[PET-OMat-S+D3(BJ) (machine-learned potential)] SnSi7C8 (R3m), +1% biaxial strain in the (0001) plane: volume = 11.1 Å^3/atom